Formula  Symmetry  Method  Result
Y2Cu2Bi  P4/mbm  DFT-r2SCAN  mean Y Bader volume 16.7 Å^3; mean Cu Bader volume 21.2 Å^3; mean Bi Bader volume 33.9 Å^3
monoclinic Ag5Br4Cl2  C2/m, no. 12  r2SCAN+rVV10  mean Ag Bader volume 20.4 Å^3; mean Br Bader volume 31.8 Å^3; mean Cl Bader volume 23.2 Å^3
Mg2ZrIr3  Cmmm  DFT-r2SCAN  mean Mg Bader volume 4.9 Å^3; mean Zr Bader volume 11.6 Å^3; mean Ir Bader volume 24.3 Å^3
orthorhombic LaRhIr2B2  Cmmm, no. 65  DFT-r2SCAN  mean La Bader volume 17.9 Å^3; mean Rh Bader volume 15.4 Å^3; mean Ir Bader volume 17.3 Å^3; mean B Bader volume 7.5 Å^3
tetragonal Mn3NiPt4  I4/mmm, no. 139  DFT-r2SCAN  mean Mn Bader volume 10.0 Å^3; mean Ni Bader volume 10.8 Å^3; mean Pt Bader volume 18.3 Å^3
monoclinic Bi5Rh2O12  C2/m, no. 12  DFT-r2SCAN  mean Bi Bader volume 17.3 Å^3; mean Rh Bader volume 10.9 Å^3; mean O Bader volume 13.3 Å^3
tetragonal Dy5B2C5  P4/ncc, no. 130  DFT-r2SCAN  mean Dy Bader volume 15.5 Å^3; mean B Bader volume 5.0 Å^3; mean C Bader volume 18.0 Å^3
trigonal CsInNpCl6  P312, no. 149  r2SCAN+U  mean Cs Bader volume 40.2 Å^3; mean In Bader volume 31.9 Å^3; mean Np Bader volume 18.5 Å^3; mean Cl Bader volume 36.0 Å^3
Y2SnS  R3m  DFT-r2SCAN  mean Y Bader volume 17.4 Å^3; mean Sn Bader volume 38.3 Å^3; mean S Bader volume 26.4 Å^3
LaVO3  P21/c  r2SCAN+U  mean La Bader volume 17.4 Å^3; mean V Bader volume 7.6 Å^3; mean O Bader volume 11.9 Å^3
monoclinic KNd(SO4)2  P2_1/c, no. 14  DFT-r2SCAN  mean K Bader volume 19.3 Å^3; mean Nd Bader volume 15.8 Å^3; mean S Bader volume 3.5 Å^3; mean O Bader volume 15.3 Å^3
monoclinic Ca2Mn3O8  C2/m, no. 12  r2SCAN+U  mean Ca Bader volume 12.1 Å^3; mean Mn Bader volume 6.7 Å^3; mean O Bader volume 13.2 Å^3
tetragonal Sc4IrGa3  P4/mmm, no. 123  DFT-r2SCAN  mean Sc Bader volume 11.4 Å^3; mean Ir Bader volume 26.1 Å^3; mean Ga Bader volume 24.4 Å^3
orthorhombic RuPO4  Cmcm, no. 63  DFT-r2SCAN  mean Ru Bader volume 12.0 Å^3; mean P Bader volume 2.9 Å^3; mean O Bader volume 12.7 Å^3
tetragonal Zr2VNi9  P4/mmm, no. 123  DFT-r2SCAN  mean Zr Bader volume 11.9 Å^3; mean V Bader volume 9.6 Å^3; mean Ni Bader volume 12.6 Å^3
rhombohedral Ga(OH)3  R-3, no. 148  DFT-r2SCAN  mean Ga Bader volume 7.0 Å^3; mean O Bader volume 13.3 Å^3; mean H Bader volume 1.5 Å^3
Ti2Ta4W  P-1  DFT-r2SCAN  mean Ti Bader volume 11.8 Å^3; mean Ta Bader volume 19.4 Å^3; mean W Bader volume 20.8 Å^3
orthorhombic Ho2ReC2  Pnma, no. 62  DFT-r2SCAN  mean Ho Bader volume 15.4 Å^3; mean Re Bader volume 22.0 Å^3; mean C Bader volume 14.1 Å^3
hexagonal Fe2(SeO3)3  P6_3/m, no. 176  r2SCAN+U  mean Fe Bader volume 7.8 Å^3; mean Se Bader volume 17.1 Å^3; mean O Bader volume 14.6 Å^3
orthorhombic Eu2Si  Pnma, no. 62  DFT-r2SCAN  mean Eu Bader volume 23.8 Å^3; mean Si Bader volume 40.1 Å^3
cubic Ba4Pa3VO12  Im-3m, no. 229  DFT-r2SCAN  mean Ba Bader volume 24.7 Å^3; mean Pa Bader volume 15.4 Å^3; mean V Bader volume 10.6 Å^3; mean O Bader volume 14.9 Å^3
tetragonal La2Ir3PdAl4  P-4m2, no. 115  DFT-r2SCAN  mean La Bader volume 20.8 Å^3; mean Ir Bader volume 32.3 Å^3; mean Pd Bader volume 22.8 Å^3; mean Al Bader volume 7.2 Å^3
YRuGa2  P21/m  DFT-r2SCAN  mean Y Bader volume 15.2 Å^3; mean Ru Bader volume 21.4 Å^3; mean Ga Bader volume 17.7 Å^3
V4ZnGaC2  P-6m2  DFT-r2SCAN  mean V Bader volume 9.6 Å^3; mean Zn Bader volume 17.3 Å^3; mean Ga Bader volume 17.9 Å^3; mean C Bader volume 10.5 Å^3
cubic MoMn5  F-43m, no. 216  DFT-r2SCAN  mean Mo Bader volume 16.8 Å^3; mean Mn Bader volume 12.2 Å^3
triclinic Mn2TaSe4  P-1, no. 2  DFT-r2SCAN  mean Mn Bader volume 12.1 Å^3; mean Ta Bader volume 14.3 Å^3; mean Se Bader volume 27.5 Å^3
triclinic C14H14N4O4  P-1, no. 2  r2SCAN+rVV10  mean C Bader volume 8.9 Å^3; mean H Bader volume 5.4 Å^3; mean O Bader volume 17.5 Å^3; mean N Bader volume 13.4 Å^3
B2 YCu  -  DFT-r2SCAN  mean Y Bader volume 16.7 Å^3; mean Cu Bader volume 24.8 Å^3
cubic Sc6Pt13In4  Im-3m, no. 229  DFT-r2SCAN  mean Sc Bader volume 11.5 Å^3; mean Pt Bader volume 21.6 Å^3; mean In Bader volume 18.2 Å^3
monoclinic NpGe2F8  C2/m, no. 12  r2SCAN+rVV10  mean Np Bader volume 15.8 Å^3; mean Ge Bader volume 19.0 Å^3; mean F Bader volume 13.1 Å^3
monoclinic PdTeS  C2/m, no. 12  DFT-r2SCAN  mean Pd Bader volume 17.3 Å^3; mean Te Bader volume 28.4 Å^3; mean S Bader volume 22.0 Å^3
monoclinic C2H6Cl4STe  P2_1/c, no. 14  r2SCAN+rVV10  mean C Bader volume 10.8 Å^3; mean H Bader volume 6.3 Å^3; mean Te Bader volume 18.4 Å^3; mean S Bader volume 21.0 Å^3; mean Cl Bader volume 31.8 Å^3